First-principles data

## AgCuHgGeTe₄ (space group I-4, No. 82), +1.6% [110] uniaxial strain, lateral dimensions fixed
PBEsol results
energy relative to the unstrained structure: 1.701 meV atom⁻¹
tension-positive uniaxial stress: 1.210 GPa

## Ga4SnSb2Te (space group Fmm2), +1.6% biaxial strain in the (001) plane
r2SCAN+D3(BJ) results
energy relative to the unstrained structure: 3.523 meV atom⁻¹
half-trace of the in-plane stress tensor (compression negative): 1.160 GPa